Simulation summary

crystal	space group	system	functional	result	experimental value
CrRu3Co2	Amm2	-	r2SCAN meta-GGA	volumetric mass density 10.83 g/cm³; ⟨d_NN⟩ 2.519 Å; a-axis length 4.110 Å; unit-cell parameter b 2.622 Å; unit-cell parameter c 13.46 Å; average Cr-site bond length (12 nearest neighbors) 2.549 Å	-
Mo2WGa3O12	C2/m	-	r2SCAN meta-GGA	volumetric mass density 6.742 g/cm³; ⟨d_NN⟩ 1.914 Å; a-axis length 8.687 Å; unit-cell parameter b 6.791 Å; unit-cell parameter c 7.069 Å; ∠(a, c) of the conventional cell 113.4 °	-
Cd2SnSiAs4	No. 40	-	r2SCAN meta-GGA	volumetric mass density 5.306 g/cm³; ⟨d_NN⟩ 2.448 Å; a-axis length 8.515 Å; unit-cell parameter b 8.503 Å; unit-cell parameter c 11.61 Å	-
GeHfO4	No. 38	-	GGA-PBEsol	volumetric mass density 3.710 g/cm³; a-axis length 9.336 Å; unit-cell parameter c 10.09 Å; average Hf-site bond length (4 nearest neighbors) 1.928 Å	-
Ag5Al6	No. 71	-	r2SCAN meta-GGA	volumetric mass density 6.202 g/cm³; ⟨d_NN⟩ 2.703 Å; a-axis length 4.184 Å; unit-cell parameter b 7.224 Å; unit-cell parameter c 12.42 Å; avg. 1NN shell distance (Ag site) 2.924 Å	-
TlHgBr3	Pm-3m	-	r2SCAN meta-GGA	volumetric mass density 6.319 g/cm³; ⟨d_NN⟩ 2.996 Å; a-axis length 5.533 Å; average Tl-site bond length (12 nearest neighbors) 3.913 Å	-
ScPt2Cd	No. 225	-	r2SCAN meta-GGA	volumetric mass density 13.05 g/cm³; ⟨d_NN⟩ 2.828 Å; a-axis length 6.531 Å; average Pt-site bond length (8 nearest neighbors) 2.828 Å	-
Pd4CoNi4	No. 139	-	r2SCAN meta-GGA	volumetric mass density 10.48 g/cm³; ⟨d_NN⟩ 2.500 Å; a-axis length 7.824 Å; unit-cell parameter c 3.726 Å; average Co-site bond length (12 nearest neighbors) 2.545 Å	-
Mn3Ge	Pm-3m	spins up-up-down	GGA-PBEsol	volumetric mass density 8.190 g/cm³; ⟨d_NN⟩ 2.559 Å	-
Np2Pt2Sn	No. 127	-	GGA-PBEsol	volumetric mass density 15.35 g/cm³; ⟨d_NN⟩ 2.839 Å; a-axis length 7.623 Å; unit-cell parameter c 3.660 Å; average Sn-site bond length (4 nearest neighbors) 2.990 Å	-
InS2	P-3m1	-	GGA-PBEsol	volumetric mass density 4.912 g/cm³; ⟨d_NN⟩ 2.615 Å; a-axis length 3.813 Å; unit-cell parameter c 4.805 Å; average S-site bond length (6 nearest neighbors) 2.788 Å	-
Cd3SnSe2Te2	No. 99	-	r2SCAN meta-GGA	volumetric mass density 6.745 g/cm³; ⟨d_NN⟩ 2.873 Å; a-axis length 4.225 Å; unit-cell parameter c 11.98 Å; average Cd-site bond length (6 nearest neighbors) 2.991 Å	-
Zr5Se8	No. 166	-	r2SCAN meta-GGA	volumetric mass density 5.798 g/cm³; ⟨d_NN⟩ 2.687 Å; a-axis length 7.558 Å; unit-cell parameter c 18.90 Å; avg. 1NN shell distance (Se site) 2.711 Å	-
In2BiAs	No. 115	-	r2SCAN meta-GGA	volumetric mass density 6.404 g/cm³; ⟨d_NN⟩ 2.745 Å; a-axis length 4.544 Å; unit-cell parameter c 6.448 Å; average As-site bond length (4 nearest neighbors) 2.701 Å	-
MgHf2B6	No. 191	-	r2SCAN meta-GGA	volumetric mass density 8.438 g/cm³; ⟨d_NN⟩ 2.033 Å; a-axis length 5.406 Å; unit-cell parameter c 3.469 Å; average Hf-site bond length (12 nearest neighbors) 2.501 Å	-
Ti3Nb3C4	No. 156	-	GGA-PBEsol	volumetric mass density 6.177 g/cm³; ⟨d_NN⟩ 2.114 Å; a-axis length 3.097 Å; unit-cell parameter c 15.22 Å; avg. 1NN shell distance (Nb site) 2.216 Å	-
La2NiAuGe4	No. 38	-	GGA-PBEsol	volumetric mass density 8.484 g/cm³; ⟨d_NN⟩ 2.612 Å; a-axis length 4.327 Å; unit-cell parameter b 4.326 Å; unit-cell parameter c 17.23 Å; average Au-site bond length (5 nearest neighbors) 2.583 Å	-
TiZr2Se3Te2S	No. 8	-	r2SCAN+D3(BJ)	volumetric mass density 5.300 g/cm³; ⟨d_NN⟩ 2.627 Å; a-axis length 14.18 Å; unit-cell parameter b 3.746 Å; unit-cell parameter c 9.389 Å; ∠(a, c) of the conventional cell 108.6 °	-
SnGe3Pb6	No. 160	-	r2SCAN meta-GGA	volumetric mass density 7.443 g/cm³; ⟨d_NN⟩ 2.785 Å; a-axis length 4.592 Å; unit-cell parameter c 57.91 Å; average Pb-site bond length (4 nearest neighbors) 2.913 Å	-
Zr4V5	I4/mmm	-	r2SCAN meta-GGA	volumetric mass density 6.294 g/cm³; ⟨d_NN⟩ 2.749 Å; a-axis length 9.913 Å; unit-cell parameter c 3.327 Å; average Zr-site bond length (14 nearest neighbors) 3.093 Å	-
HfAuF6	No. 148	-	r2SCAN meta-GGA	volumetric mass density 6.640 g/cm³; ⟨d_NN⟩ 2.027 Å; a-axis length 5.242 Å; unit-cell parameter c 15.43 Å; average Au-site bond length (6 nearest neighbors) 2.258 Å	-
BaLuLiTe3	No. 11	-	HSE06 hybrid DFT	volumetric mass density 5.877 g/cm³; ⟨d_NN⟩ 2.962 Å; a-axis length 9.268 Å; unit-cell parameter b 4.483 Å; unit-cell parameter c 9.909 Å; ∠(a, c) of the conventional cell 105.5 °	-
In2Al3AsSb4	No. 160	-	r2SCAN meta-GGA	volumetric mass density 4.780 g/cm³; ⟨d_NN⟩ 2.642 Å; a-axis length 4.411 Å; unit-cell parameter c 53.97 Å; average Al-site bond length (4 nearest neighbors) 2.667 Å	-
CaBr2	Pnma	-	HSE06 hybrid DFT	volumetric mass density 3.149 g/cm³; ⟨d_NN⟩ 2.910 Å; a-axis length 14.24 Å; unit-cell parameter b 4.324 Å; unit-cell parameter c 6.844 Å; average Br-site bond length (3 nearest neighbors) 2.914 Å	CaBr2 (Pnnm): density 3.35 g/cm³ (298 K)